First-principles data

When PdAu6In [I4/mmm] is calculated with PET-OMat-S (machine-learned potential), the Hill-averaged shear modulus GH is 16.83 GPa, the Young's modulus E in the Hill approximation is 48.33 GPa, the C11 is 140.9 GPa, the C12 is 125.0 GPa, the C13 is 116.0 GPa and the C33 is 136.9 GPa. When Br2 F1 H1 K1 V1 [Pmmm, no. 47] is calculated with SevenNet-0 (machine-learned potential), the Hill-averaged shear modulus GH is 16.63 GPa, the Young's modulus E in the Hill approximation is 42.96 GPa, the ν (Hill average) is 0.291, the longitudinal acoustic velocity (polycrystalline average) is 4.147 km s⁻¹, the vt (polycrystal) is 2.249 km s⁻¹ and the Debye characteristic temperature from elastic data is 263.8 K. We ran Stillinger-Weber (force field) on ordered CdS0.5Te0.5 [Pmc2_1, no. 26] and found that its Hill-averaged shear modulus GH is 26.94 GPa, its Young's modulus E in the Hill approximation is 68.41 GPa, its ν (Hill average) is 0.270, its longitudinal acoustic velocity (polycrystalline average) is 3.946 km s⁻¹, its vt (polycrystal) is 2.216 km s⁻¹ and its Debye characteristic temperature from elastic data is 238.7 K. We ran LDA+SOC on Ag1 Au1 Cs2 Te2 [P-6m2, no. 187] and found that its Hill-averaged shear modulus GH is 15.17 GPa, its Young's modulus E in the Hill approximation is 39.66 GPa, its C11 is 75.79 GPa, its C12 is 48.02 GPa, its C13 is 14.66 GPa and its C33 is 37.92 GPa. When Hf5Fe4Ge [P4/mmm] is calculated with MACE-MPA-0 (machine-learned potential) (remark: doubtful: the cell is unstable against strain in DFT), the Hill-averaged shear modulus GH is 28.06 GPa, the Young's modulus E in the Hill approximation is 78.16 GPa, the C11 is 220.2 GPa, the C12 is 67.11 GPa, the C13 is 100.5 GPa and the C33 is 134.5 GPa. When BaTiS3 [P4mm] is calculated with SOGGA (remark: doubtful), the Hill-averaged shear modulus GH is 43.00 GPa, the Young's modulus E in the Hill approximation is 110.0 GPa, the C11 is 147.7 GPa, the C12 is 50.96 GPa, the C13 is 50.96 GPa and the C33 is 147.4 GPa. We ran PBEsol+D3(BJ) on Li2S [P63/mmc] and found that its Hill-averaged shear modulus GH is 27.49 GPa, its Young's modulus E in the Hill approximation is 68.57 GPa, its total-energy difference E − E_Fm-3m is 180.2 meV per atom, its ν (Hill average) is 0.247 and its longitudinal acoustic velocity (polycrystalline average) is 6.892 km s⁻¹. We ran PET-OMAD-S (machine-learned potential) on As3 Be4 Rb1 [P4/mmm, no. 123] and found that its Hill-averaged shear modulus GH is 34.21 GPa, its Young's modulus E in the Hill approximation is 83.30 GPa, its C11 is 127.4 GPa, its C12 is 12.07 GPa, its C13 is 24.75 GPa and its C33 is 73.70 GPa. We ran MACE-MPA-0 (machine-learned potential) on Co5 Ti3 [Cmmm, no. 65] and found that its Hill-averaged shear modulus GH is 77.64 GPa, its Young's modulus E in the Hill approximation is 203.5 GPa, its ν (Hill average) is 0.311, its longitudinal acoustic velocity (polycrystalline average) is 6.187 km s⁻¹, its vt (polycrystal) is 3.243 km s⁻¹ and its Debye characteristic temperature from elastic data is 467.6 K. We ran MACE-MPA-0 (machine-learned potential) on La1 O4 W1 [C2/c, no. 15] and found that its Hill-averaged shear modulus GH is 46.63 GPa, its Young's modulus E in the Hill approximation is 124.1 GPa, its ν (Hill average) is 0.330, its longitudinal acoustic velocity (polycrystalline average) is 4.930 km s⁻¹, its vt (polycrystal) is 2.482 km s⁻¹ and its Debye characteristic temperature from elastic data is 342.7 K. We ran PET-OMat-S (machine-learned potential) on La3 Mg3 Pt2 Zn1 [P-62m, no. 189] and found that its Hill-averaged shear modulus GH is 23.27 GPa, its Young's modulus E in the Hill approximation is 61.44 GPa, its C11 is 81.22 GPa, its C12 is 35.55 GPa, its C13 is 49.29 GPa and its C33 is 86.14 GPa. When Al1 N4 Sc2 Y1 [Pmmm, no. 47] is calculated with PBEsol, the Hill-averaged shear modulus GH is 139.2 GPa, the Young's modulus E in the Hill approximation is 340.3 GPa, the ν (Hill average) is 0.222, the longitudinal acoustic velocity (polycrystalline average) is 9.017 km s⁻¹ and the vt (polycrystal) is 5.388 km s⁻¹.